Calculated properties

GGA-PBEsol run on CaRuCoSi2 (space group I-4m2), (100) surface, 10.0 Å film finished: E_surf = 2.09 J/m^2